Calculated properties

Within r²SCAN+rVV10, a Cl atom (bonded to Nb; Cl-Nb 2.36 Å; one of 4 alike) of intact adsorbed NbCl5 on silanol-terminated SiO2 (α-cristobalite, (101) face) with 4.9 single ≡Si–OH sites per nm² (at a coverage of 0.61/nm²) is found to have a height above the topmost non-hydrogen atom of the adsorbate-free surface of 2.0 Å. Within r²SCAN+rVV10, an O atom (bonded to C, and to Si of the surface; O-C 1.27 Å, O-surface Si 1.78 Å) of intact adsorbed W(CO)6 on clean NiSi(010) surface (indexed in Pnma with b as the shortest axis) (at a coverage of 0.89/nm²) (remark: the thin slab distorts; the surface is metastable, as it has a lower form; a bond of the surface opens) is found to have a height above the topmost non-hydrogen atom of the adsorbate-free surface of 1.5 Å. A Hf atom (in Cl3Hf; bonded to 3 Cl, and to 4 Si and 3 Co of the surface) of reacted HfCl4 (split into Cl3Hf (on Co and Si) and Cl (on Co and Si)) on clean CoSi2(111) surface with Si–Co–Si trilayer termination (at a coverage of 0.91/nm²) was studied in r²SCAN+rVV10 (remark: other products may be lower), where its height above the topmost non-hydrogen atom of the adsorbate-free surface equals 1.5 Å. Within r²SCAN+rVV10, a C atom (in C14H17Ru; bonded to 3 C and Ru; C-C 1.44 to 1.50 Å, C-Ru 2.18 Å) of the adsorbed product of the step Ru(EtCp)2 → C14H17Ru* + H* (Ru(EtCp)2 dissociates at a C-H bond of an ethyl's CH3) on clean Ru(0001) surface (at a coverage of 0.99/nm²) (remark: the product may have lower forms) is found to have a height above the topmost non-hydrogen atom of the adsorbate-free surface of 2.7 Å. A Cl atom (bonded to Mo, and to Ir of the surface; Cl-Mo 2.57 Å, Cl-surface Ir 2.38 Å; one of 2 alike) of intact adsorbed MoOCl4 on clean Ir(111) surface (at a coverage of 0.98/nm²) was studied in r²SCAN+rVV10 (remark: partly dissociated, with a bond stretched by over 18%; at best metastable, as a reacted form is lower), where its height above the topmost non-hydrogen atom of the adsorbate-free surface equals 2.4 Å. Within r²SCAN+rVV10, an O atom (bonded to C, and to Si of the surface; O-C 1.20 Å, O-surface Si 1.95 Å) of intact adsorbed Mo(CO)6 on clean (100) surface of silicon with p(2×2) ordering of buckled dimers (at a coverage of 0.85/nm²) (remark: at best metastable, as a reacted form is lower) is found to have a height above the topmost non-hydrogen atom of the adsorbate-free surface of 1.3 Å. An F atom (bonded to Mo; F-Mo 1.86 Å) of intact adsorbed MoF6 on clean Cu(111) surface (at a coverage of 1.14/nm²) was studied in r²SCAN+rVV10, where its height above the topmost non-hydrogen atom of the adsorbate-free surface equals 4.5 Å. Within r²SCAN+rVV10, a Cl atom (bonded to Mo, and to Zn of the surface; Cl-Mo 2.48 Å, Cl-surface Zn 2.42 Å) of intact adsorbed MoO2Cl2 on ZnO(0001) (wurtzite, hydroxylated, 5.6 bridging OH/nm²) (at a coverage of 0.92/nm²) (remark: the slab has an unscreened polarization field; partly dissociated, with a bond stretched by over 18%; a bond of the surface opens) is found to have a height above the topmost non-hydrogen atom of the adsorbate-free surface of 1.0 Å. Within r²SCAN+rVV10, an O atom (bonded to Mo, and to Mg of the surface; O-Mo 1.71 Å, O-surface Mg 2.18 Å) of intact adsorbed MoO2Cl2 on pristine MgO (100) facet (at a coverage of 0.71/nm²) (remark: a bond of the surface opens) is found to have a height above the topmost non-hydrogen atom of the adsorbate-free surface of 2.2 Å. Within r²SCAN+rVV10, an O atom (bonded to C, and to Zr of the surface; O-C 1.27 Å, O-surface Zr 2.20 Å) of intact adsorbed Mo(CO)6 on bare, unpassivated (-111) surface of the monoclinic polymorph of ZrO2 (at a coverage of 0.75/nm²) is found to have a height above the topmost non-hydrogen atom of the adsorbate-free surface of 1.3 Å. Within r²SCAN+rVV10, a Cl atom (bonded to Ta of the surface; Cl-surface Ta 2.35 Å) of reacted Cl2 (split into 2 × Cl (on Ta)) on distorted, bare (100) slab of cubic TaN (at a coverage of 0.65/nm²) (remark: the thin slab distorts; the surface is metastable, as it has a lower form; other products may be lower) is found to have a height above the topmost non-hydrogen atom of the adsorbate-free surface of 2.1 Å. Within r²SCAN+rVV10, a Cl atom (in Cl5Si2; bonded to Si; Cl-Si 2.17 Å) of reacted Si2Cl6 (split into Cl5Si2 (on Hf and O) and Cl (on Hf)) on hydroxylated monoclinic HfO2(-111), with 2.3 terminal OH and 2.3 bridging OH per nm² (coverage 0.76 per nm²) (remark: other products may be lower) is found to have a height above the topmost non-hydrogen atom of the adsorbate-free surface of 3.1 Å. An N atom (bonded to 2 C and Zr; N-C 1.45 Å, N-Zr 2.12 Å) of intact adsorbed Zr(NMe2)4 on bare RuAl(110) (coverage 1.00 per nm²) was studied in r²SCAN+rVV10, where its height above the topmost non-hydrogen atom of the adsorbate-free surface equals 4.9 Å. Within r²SCAN+rVV10, an F atom (in F3S; bonded to S; F-S 1.63 Å) of reacted SF6 (split into F3S (on O) and 3 × F (on Mo)) on Mo(110), with half a layer of O in threefold hollows (2×1) (coverage 0.89 per nm²) (remark: other products may be lower) is found to have a height above the topmost non-hydrogen atom of the adsorbate-free surface of 3.6 Å. A Cl atom (in Cl4H5HfN3Ta; bonded to Ta; Cl-Ta 2.40 Å) of the adsorbed product of the step Hf-N-H* + TaCl5 → Hf-N-TaCl4* + HCl (earlier: HfCl4 binds at N-H and loses Cl as HCl, then NH3 replaces the grafted group's Cl with NH2, releasing HCl (three times)) on NH2/NH-terminated β-Si3N4(0001) with 6.0 NH2 nm⁻² and 6.0 NH nm⁻² (at a coverage of 0.67/nm²) was studied in r²SCAN+rVV10 (remark: the product may have lower forms), where its height above the topmost non-hydrogen atom of the adsorbate-free surface equals 5.4 Å. Within r²SCAN+rVV10, a Cl atom (bonded to Si; Cl-Si 2.03 Å; one of 4 alike) of intact adsorbed Si2Cl6 on a-Al2O3 functionalized with OH at 7.2 groups/nm² (at a coverage of 0.90/nm²) (remark: one small patch, and a learned potential made the glass; the surface is metastable, as it has a lower form; a bond of the surface opens) is found to have a height above the topmost non-hydrogen atom of the adsorbate-free surface of 3.4 Å. A Cl atom (bonded to Zr, and to Ti of the surface; Cl-Zr 2.77 Å, Cl-surface Ti 2.64 Å; one of 2 alike) of intact adsorbed ZrCl4 on TiSi2(001) (Strukturbericht C54, clean surface) (at a coverage of 0.64/nm²) was studied in r²SCAN+rVV10 (remark: the thin slab distorts; the surface is metastable, as it has a lower form; partly dissociated, with a bond stretched by over 18%), where its height above the topmost non-hydrogen atom of the adsorbate-free surface equals 2.4 Å. A Cl atom (in Cl3Hf; bonded to Hf; Cl-Hf 2.30 Å) of the adsorbed product of the step HfCl4 → HfCl3* + Cl* on clean (100) surface of germanium with p(2×2) ordering of buckled dimers (at a coverage of 0.78/nm²) was studied in r²SCAN+rVV10 (remark: the product may have lower forms), where its height above the topmost non-hydrogen atom of the adsorbate-free surface equals 1.5 Å. A Cl atom (in Cl3Hf; bonded to Hf; Cl-Hf 2.32 Å) of the adsorbed product of the step HfCl4 → HfCl3* + Cl* on C-type (bixbyite) In2O3(111) without adsorbates (at a coverage of 0.56/nm²) was studied in r²SCAN+rVV10 (remark: the product may have lower forms), where its height above the topmost non-hydrogen atom of the adsorbate-free surface equals 3.0 Å.